Calculated properties

Within PBEsol, a (100) film of CaNi2Ga2 (thickness ≈ 8 Å) is found to have a density of states within about 0.2 eV of the Fermi level of 0.569 states/eV per atom.